isolated Ti(ads) on biaxially strained Ru(0001) (ε = −1.5%, compressive) was studied in r2SCAN+rVV10, where its d_min(adatom–Ru) at the lowest-energy adsorption site equals 2.37 Å, its perpendicular height over the clean surface's highest atom, in the most favorable site equals 1.79 Å, its Bader partial charge at the energetically preferred site equals 1.13 e, its abs(ms) of the adatom from Hirshfeld partitioning, lowest-energy adsorption site equals 0.00 Bohr magnetons and its hcp-site energy referenced to the fcc site equals -0.372 eV.